compound  case  theory  remark  electron SBH at the interface on the tail side of the polarization vector [eV]  electron Schottky barrier height with polarization pointing toward the interface [eV]  hole barrier height for polarization directed away from the interface [eV]  p-type SBH (polarization into the interface) [eV]
a shorted capacitor of tetragonal (P4mm) PbTiO3 (001) between Ir(001) electrodes  16 cation planes thick, ending in TiO2 below and PbO above, fcc Ir strained to fit the film, abrupt single-domain model, polarized toward the top interface  HSE06 band edges on the r²SCAN+rVV10 line-up  this method missed its lab check  1.20  1.47  1.76  1.49
a shorted capacitor of tetragonal (P4mm) BaTiO3 (001) on SrO-ended SrRuO3(001) and under Au(001)  17 cation planes thick, ending in TiO2, cubic perovskite SrRuO3 and fcc Au strained to fit the film, abrupt single-domain model, polarized away from the top interface, reached by spontaneous reversal from the opposite polarity  TASK on r²SCAN+rVV10 geometries  the same calculation in HSE06 missed its lab check; sensitive to the k-mesh; a band edge is near the Fermi level in r2SCAN+rVV10, so carriers may spill into the film  0.31  0.27  2.32  2.35
short-circuited Pt(111)/wurtzite Al0.67Sc0.33N(0001)/Pt(111) capacitor  8 cation planes, zigzag-chain alloy, strained fcc platinum electrodes, atomically sharp interfaces, single domain, Ru interlayer substituting the first metal plane of the top electrode, polarization pointing away from the top electrode  r²SCAN+rVV10  the same calculation in HSE06 missed its lab check; an electrode reconstructed  1.62  2.24  1.75  1.12
short-circuited Rh(111)/Hf0.5Zr0.5O2(111)/Rh(111) capacitor with the film in the ferroelectric Pca2_1 phase  6 cation planes thick, ordered alloy, fcc Rh strained to fit the film, abrupt single-domain model, polarization counted from cubic fluorite, with 1/2 O removed for each outermost cation at its top interface, polarized away from the top interface  r²SCAN+rVV10  the same calculation in HSE06 missed its lab check  1.79  2.15  2.78  2.43
(0001)-oriented wurtzite-type ZnO between Ti(0001) electrodes at zero bias  8 cation planes thick, hcp Ti strained to fit the film, single domain  HSE06 band edges on the r²SCAN+rVV10 line-up  this method missed its lab check; an electrode reconstructed; an interface reacted; carriers spilled into the film in r2SCAN+rVV10, so barriers and fields reflect a pinned band edge, not the interface  -0.43  0.25  2.98  2.29
short-circuited thin-film capacitor of (001)-oriented P4mm PbTiO3 contacted by the SrO planes of two SrRuO3(001) electrodes  17 cation layers, TiO2-terminated, cubic perovskite SrRuO3 electrodes clamped to the film's in-plane lattice, abrupt interfaces, single-domain state, Nb-terminated top interface (all outermost film cations replaced), downward polarization away from the top interface  LDA on r²SCAN+rVV10 geometries  the same calculation in HSE06 missed its lab check; sensitive to the k-mesh; carriers spilled into the film in r2SCAN+rVV10, so barriers and fields reflect a pinned band edge, not the interface; electrons in the film probably pin an interface's barrier  0.18  -0.30  1.42  1.90
orthorhombic (Pca2_1) Hf0.5Zr0.5O2(001) ferroelectric capacitor with Mo(110) electrodes at zero bias  8 cation planes thick, ordered alloy, bcc Mo strained to fit the film, single domain, polarization counted from cubic fluorite, with In in place of all the outermost cations and 1/2 O removed for each outermost cation at its top interface, polarized away from the top interface  r²SCAN+rVV10  the same calculation in HSE06 missed its lab check; an interface reacted  3.32  1.41  1.16  3.08
short-circuited HfN(111)/Ga0.67Sc0.33N(0001)/HfN(111) capacitor with a wurtzite film and N-terminated electrodes  tFE = 8 cation layers, ordered alloy (minority-cation zigzag chains), B1-HfN strained to match the FE, single domain, abrupt electrode/FE interfaces  HSE06 band edges on the r²SCAN+rVV10 line-up  this method missed its lab check; an electrode reconstructed  3.14  1.56  1.10  2.68
a shorted capacitor of tetragonal (P4mm) KNbO3 (001) between TiN(001) electrodes  16 cation planes thick, ending in NbO2 below and KO above, rock-salt TiN strained to fit the film, started as one domain, polarized away from the top interface  r²SCAN+rVV10  the same calculation in HSE06 missed its lab check; the electrode is strained by up to 6.0%; sensitive to the k-mesh; carriers spilled into the film in r2SCAN+rVV10, so barriers and fields reflect a pinned band edge, not the interface  -0.40  -0.31  2.38  2.29
TiN/o-HfO2/TiN stack in short circuit ((001)-oriented Pca2_1 film, Ti-terminated (111) electrodes)  8 cation planes thick, rock-salt TiN strained to fit the film, abrupt single-domain model, polarization counted from cubic fluorite, with 1 O removed for each outermost cation at its top interface, polarized away from the top interface  spin-polarized r²SCAN+rVV10 on geometries relaxed without spin  the same calculation in HSE06 missed its lab check  1.38  1.31  3.58  3.65
orthorhombic (Pca2_1) Hf0.5Zr0.5O2(111) ferroelectric capacitor with Re(0001) electrodes at zero bias  6 cation layers, ordered alloy, hcp Re strained to match the film, abrupt interfaces, single domain, polarization referenced to cubic fluorite  TASK on r²SCAN+rVV10 geometries  the same calculation in HSE06 missed its lab check  1.98  2.13  3.33  3.19
a shorted capacitor of wurtzite GaN (0001) between RuO2-ended SrRuO3(001) electrodes  8 cation planes thick, cubic perovskite SrRuO3 strained to fit the film, single domain  PBEsol with a finer k-mesh on r²SCAN+rVV10 geometries  the same calculation in HSE06 missed its lab check; an electrode reconstructed; an interface reacted; a band edge may be pinned at the Fermi level; in GaN, electron barriers came out too high and hole barriers too low  1.26  0.18  0.67  1.75